First-principles data

1. TaNbW2Co12 in Pmm2, neutral W vacancy (site 2 of 2), 32-atom cell: DFT (r2SCAN) mean outward relaxation of the nearest neighbours around the defect -0.050 Å, largest host-atom relaxation distance 0.104 Å
2. ordered Ga0.5Al0.5As0.75Sb0.25 in P3m1, trigonal, neutral antimony on the arsenic site (Sb_As) (next to 1 Al and 3 Ga), periodic cell with 32 atoms: DFT (r2SCAN) mean outward relaxation of the nearest neighbours around the defect 0.114 Å, largest host-atom relaxation distance 0.145 Å